Crystal, Space group, Case, Functional, Remark, Result
NiGe, "I4/mmm, tetragonal", -, RPA@r²SCAN, -, E_form -0.11 eV per atom
SnS2O8, "C2/m, monoclinic", -, LDA, -, effective mass of electrons 0.82 m₀
MgPd5Zn2, "I4/mmm, tetragonal", -, LDA, doubtful: it includes the strain energy of another functional's geometry, E_form -0.55 eV per atom
Sc6FeAg2, "Amm2, orthorhombic", "(010) biaxial strain, ε = -0.8%", MACE-MPA-0 (machine-learned potential), doubtful, "strain energy 0.424 meV per atom; average in-plane normal stress (+ tensile, − compressive) -0.407 GPa"